Simulation summary

HLE16 run on OsYNaH6 (No. 216) finished: electron effective mass = 0.76 m_0
PBEsol run on Ba2HgSOBr2 (Cm) finished: electron effective mass = 0.56 m_0
PBEsol run on Sr2As2O2Te2Se (No. 12) (remark: doubtful) finished: electron effective mass = 0.21 m_0
r²SCAN+D3(BJ) run on SnIn2Si3O11 (No. 1) finished: electron effective mass = 0.50 m_0
PBEsol run on PtK2SeS (No. 15) finished: electron effective mass = 0.54 m_0
r²SCAN run on Au2BaSiO3Se (No. 1) finished: electron effective mass = 0.49 m_0
r²SCAN run on MgHgZnSe3 (P3m1) finished: electron effective mass = 0.09 m_0
PBEsol run on BeZnSeTe (P3m1) finished: electron effective mass = 0.15 m_0